Computed values

PBEsol gives the band of the As-H stretch of AsH2 bonded to Ge (the lower in wavenumber of 2 such; one mode per cell) at the reacting site after the step AsH3(g) → AsH2* + H* (at neighbouring atoms of two dimers in one row (bare Ge and bare Ge)) on bare Si(001)-2×1 (2.4 nm² cell) (remark: the product may have lower forms) a harmonic wavenumber of 2028 cm-1.

r²SCAN+rVV10 gives the band of the antisymmetric C-H stretch of CH3 bonded to N (the highest in wavenumber of 4 such; one mode per cell) at the reacting site after the step Hf(NEtMe)4 → Hf(NEtMe)3* + NEtMe* on bare α-quartz SiO2(0001), closed by siloxane bridges (1.4 nm² cell) (remark: such values missed their lab check in r2SCAN+rVV10; the product may have lower forms) a harmonic wavenumber of 3283 cm-1, an anharmonic wavenumber (Morse estimate) of 3155 cm-1 and a harmonic wavenumber with D in place of H of 2428 cm-1.